DFT results

| compound | case | method | remark | harmonic wavenumber (intensity-weighted mean) [cm-1] |
|---|---|---|---|---|
| Q³ α-cristobalite SiO2(101) surface (4.9 SiOH nm⁻²) | band of the Mo-N stretch of N bonded to two C and Mo (3 modes per cell) at the reacting site after the step O-H* + Mo(NMe2)4 → O-Mo(NMe2)3* + HNMe2, computational cell 1.6 nm² in area | rev-vdW-DF2 | such values missed their lab check in r2SCAN+rVV10; the product may have lower forms; less sure, as it couples to atoms that were held | 532 |